transition-state theory on HSE06-D3(BJ)//r2SCAN+rVV10 with a ωB97M-V cluster correction predicts that the etch step (*O)3Si(OCH3) + HF(g) → (*O)3SiF + CH3OH(g) (HF replacing OCH3) on α-cristobalite SiO2(101) at 4.9 OCH3/nm² (cell area 1.63 nm²) (remark: r2SCAN+rVV10 missed its lab check on barriers) has a log10 of the rate of passage through the TS in s⁻¹ per free site from the gas-phase reactant at 1 Torr and 25 °C of -11.7, a log10 of the rate of passage through the TS in s⁻¹ per free site from the gas-phase reactant at 1 Torr and 250 °C of -5.8, a log10 of the rate of passage through the TS in s⁻¹ per free site from the gas-phase reactant at 1 Torr and 600 °C of -2.6, a log10 k (k in s⁻¹, reaction from the adsorbed state, 25 °C) of -8.3, a log10 k (k in s⁻¹, reaction from the adsorbed state, 250 °C) of 0.4 and a log10 k (k in s⁻¹, reaction from the adsorbed state, 600 °C) of 5.0.